Calculated properties

When H2 adsorbed on methylated amorphous SiO2 (a model of SiOCH), with 2.8 Si-CH3 and 1.4 OH per nm², carrying the product of O-H* + MoCp2H2 → O-MoH2(C5H5)* + CpH (1.45 nm² cell) is calculated with HSE06-D3(BJ)//r²SCAN+rVV10 (remark: not checked against measurements; one patch of a glass that a learned potential made; the slab may have a lower form), the E_ads of the molecule (negative = bound) is -0.27 eV.
When the reaction O-H* + Hf(MeCp)2Me2 → O-Hf(MeCp)Me2* + MeCpH (Hf(MeCp)2Me2 = dimethylbis(methylcyclopentadienyl)hafnium) at a full inhibitor layer of acetylacetone (enol) (bound by Hacac + OH* → C5H7O2* + H2O; 3.3 per nm²), less one molecule per cell, on amorphous HfO2 with 6.7 OH per nm² (1.19 nm² cell) is calculated with rev-vdW-DF2//r²SCAN+rVV10 (remark: not checked against measurements; from a constrained structure, not a true saddle; one patch of a glass that a learned potential made), the E_TS relative to the separated reactants is 3.49 eV, the E_a from the adsorbed state is 4.12 eV and the change in transition-state energy due to the inhibitor (inhibited − uninhibited, most favorable site on each) is 3.36 eV.
When the reaction O-H* + MoCl5 → O-MoCl4* + HCl at a full inhibitor layer of (dimethylamino)trimethylsilane (bound by SiMe3(NMe2) + H* → SiC3H9* + C2H7N; 3.4 per nm²), less one molecule per cell, on Si(100)-(2×1), with one OH and one H on each dimer, and every OH on the same side of the row (1.18 nm² cell) is calculated with optB88-vdW//r²SCAN+rVV10 (remark: not checked against measurements; its electronic state is in doubt), the E_TS relative to the separated reactants is 0.11 eV and the change in transition-state energy due to the inhibitor (inhibited − uninhibited, most favorable site on each) is 1.13 eV.
When the reaction MoO2Br* + H2 → MoHO2* + HBr on a-Ta2O5 (4.7 OH/nm²) bearing O-MoO2Br* from O-H* + MoO2Br2 → O-MoO2Br* + HBr (1.27 nm² cell, gas at 10 Pa) is calculated with transition-state theory on r²SCAN+rVV10 (remark: not checked against measurements; one patch of a glass that a learned potential made; the adsorbed and transition states count from slightly different forms of the surface; the precursor's own reaction is doubtful; the slab has a lower form), the Arrhenius activation energy E_a with the adsorbed state as initial state, T = 250 °C is 1.47 eV, the log10 A (s⁻¹), reaction from the adsorbed state, 250 °C is 9.9 and the log k (base 10, k in s⁻¹) for the surface reaction from the adsorbed state at 250 °C is -4.3.
We ran rev-vdW-DF2//r²SCAN+rVV10 on bis(ethylcyclopentadienyl)ruthenium adsorbed on a full inhibitor layer of FC6H4NH2 (bound by FC6H4NH2 → C6H5NF* + ½ H2; 2.5 per nm²), less one molecule per cell, on bare ruthenium(0001) (1.57 nm² cell) (remark: not checked against measurements) and found that its E_ads of the molecule (negative = bound) is -0.87 eV.
When the reaction Ge-H* + Ru(tmm)(CO)3 → Ge-Ru(CO)3(tmm·H)* (Ru(tmm)(CO)3 = tricarbonyl(trimethylenemethane)ruthenium) on Si0.5Ge0.5(100) surface in which each Si–Ge dimer has OH on Si and H on Ge, with the OH alternating between the two sides of the row (1.22 nm² cell, gas at 10 Pa) is calculated with transition-state theory on HSE06-D3(BJ)//r²SCAN+rVV10 (remark: r2SCAN+rVV10 missed its lab check on sticking probabilities; one random arrangement of the alloy), the Arrhenius activation energy E_a with the adsorbed state as initial state, T = 250 °C is 1.60 eV, the log k (base 10, k in s⁻¹) for the surface reaction from the adsorbed state at 250 °C is -2.6, the log10 of the rate constant of the reverse reaction in s⁻¹ at 250 °C is -5.5 and the log10 of the fraction of impinging molecules that react at 250 °C is -14.7.
When the reaction [C7H5O2]* + Ru(tmm)(CO)3 → [C7H5O2]Ru(tmm)(CO)2* + CO (Ru(tmm)(CO)3 = tricarbonyl(trimethylenemethane)ruthenium) at a full inhibitor layer of benzoic acid (bound by PhCOOH → C7H5O2* + ½ H2; 5.6 per nm²), less one molecule per cell, on TiN (100), bare (1.78 nm² cell) is calculated with r²SCAN+rVV10 (remark: not checked against measurements; from a constrained structure, not a true saddle), the E_TS relative to the separated reactants is 6.69 eV and the E_a from the adsorbed state is 7.12 eV.
When tricarbonyl(trimethylenemethane)ruthenium adsorbed on a full inhibitor layer of butanethiol (bound by BuSH → C4H9S* + ½ H2; 6.1 per nm²) on bare W(110) (1.48 nm² cell) is calculated with r²SCAN+rVV10 (remark: not checked against measurements), the E_ads of the molecule (negative = bound) is -0.33 eV.
We ran optB88-vdW//r²SCAN+rVV10 on tetrakis(ethylmethylamido)hafnium adsorbed on amorphous Al2O3 with 7.2 F per nm² (2.22 nm² cell) (remark: not checked against measurements; includes a rearrangement of the surface; one patch of a glass that a learned potential made; the slab has a lower form) and found that its E_ads of the molecule (negative = bound) is -3.14 eV.
When the reaction [C4H9S]* + MoCl5 → Cl* + [C4H9S]MoCl4 at a full inhibitor layer of butanethiol (bound by BuSH + OH* → C4H9S* + H2O; 3.8 per nm²), less one molecule per cell, on Ru(0001) surface covered by disordered RuO2 with 3.8 OH/nm² (Ru native-oxide model) (1.57 nm² cell, gas at 10 Pa) is calculated with transition-state theory on optB88-vdW//r²SCAN+rVV10 (remark: not checked against measurements; from a constrained structure, not a true saddle; its electronic state is in doubt; one patch of a glass that a learned potential made; the adsorbed precursor is ionized, so this holds only at about one per cell; the reference layer relaxed to a lower form; with estimated vibrations), the Arrhenius activation energy E_a with the adsorbed state as initial state, T = 400 °C is 0.16 eV and the log k (base 10, k in s⁻¹) for the surface reaction from the adsorbed state at 400 °C is 9.8.
When the reaction Ru(EtCp)2 → Ru(EtCp)* + EtCp* (Ru(EtCp)2 = bis(ethylcyclopentadienyl)ruthenium) at a full inhibitor layer of (dimethylamino)dimethyl(octyl)silane (bound by SiMe2(nOct)(NMe2) → SiC12H28N* + ½ H2; 1.3 per nm²) on bare Cu(111) (1.48 nm² cell, gas at 10 Pa) is calculated with transition-state theory on rev-vdW-DF2//r²SCAN+rVV10 (remark: not checked against measurements; a surface atom is drawn up, over an unknown barrier; from a constrained structure, not a true saddle; with estimated vibrations), the log k (base 10, k in s⁻¹) for the surface reaction from the adsorbed state at 250 °C is -20.1.
When the reaction Ru(cymene)(chd·H)* + H2 → RuH(cymene)* + chd·H2 on β-Si3N4(0001) with 6.0 OH and 6.0 NH per nm², carrying the product of O-H* + Ru(cymene)(chd) → O-Ru(cymene)(chd·H)* (1.50 nm² cell, gas at 10 Pa) is calculated with transition-state theory on r²SCAN+rVV10 (remark: not checked against measurements; a lower path may exist; the saddle may be that of another motion; the slab has a lower form), the lg(r_net / s⁻¹) per site, competing pathways excluded, T = 150 °C is -2.5, the lg(r_net / s⁻¹) per site, competing pathways excluded, T = 250 °C is -1.0, the lg(r_net / s⁻¹) per site, competing pathways excluded, T = 350 °C is 0.0 and the lg(r_net / s⁻¹) per site, competing pathways excluded, T = 450 °C is 0.7.
When the reaction O-H* + Ru(EtCp)(NC4H4) → O-Ru(NC4H4)* + EtCpH (Ru(EtCp)(NC4H4) = (ethylcyclopentadienyl)(pyrrolyl)ruthenium) on hydroxylated m-ZrO2(-111) with 4.5 bridging OH/nm² (1.33 nm² cell, gas at 10 Pa) is calculated with transition-state theory on rev-vdW-DF2//r²SCAN+rVV10 (remark: this method missed its lab check on sticking probabilities; a higher saddle may lie on the way), the log k (base 10, k in s⁻¹) for the surface reaction from the adsorbed state at 250 °C is -3.9.
We ran r²SCAN+rVV10 on the reaction [C3H4F3S]* + MoO2Cl2 → Cl* + [C3H4F3S]MoO2Cl at a full inhibitor layer of CF3C2H4SH (bound by CF3C2H4SH → C3H4SF3* + ½ H2; 5.9 per nm²) on bare molybdenum(110) (1.54 nm² cell) (remark: not checked against measurements; the top may be a constrained point on the way into the layer) and found that its E_TS relative to the separated reactants is 2.97 eV.
When the reaction Si2H6 → SiH2(SiH3)* + H* on H-passivated Ge(100)-2×1 with each dimer atom bonded to one H (1.28 nm² cell, gas at 10 Pa) is calculated with transition-state theory on optB88-vdW//r²SCAN+rVV10 (remark: r2SCAN+rVV10 missed its lab check on sticking probabilities; with estimated vibrations), the lg(r_net / s⁻¹) per site, competing pathways excluded, T = 150 °C is -13.3, the lg(r_net / s⁻¹) per site, competing pathways excluded, T = 250 °C is -10.5, the lg(r_net / s⁻¹) per site, competing pathways excluded, T = 350 °C is -8.9 and the lg(r_net / s⁻¹) per site, competing pathways excluded, T = 450 °C is -9.1.
When the reaction MoCl5 → MoCl4* + Cl* at a full inhibitor layer of acetic acid (bound by AcOH + OH* → C2H3O2* + H2O; 4.1 per nm²), less one molecule per cell, on amorphous MoO3 with 4.1 OH/nm² (model of the native oxide on Mo) (1.46 nm² cell) is calculated with HSE06-D3(BJ)//r²SCAN+rVV10 (remark: not checked against measurements; a product has no bond to the surface, and might desorb; a structure isn't fully relaxed; its electronic state is in doubt; may be too low, as electrons probably enter the slab's coarsely sampled conduction band; one patch of a glass that a learned potential made; the reference layer relaxed to a lower form), the reaction energy from the separated reactants to the adsorbed products is -1.23 eV.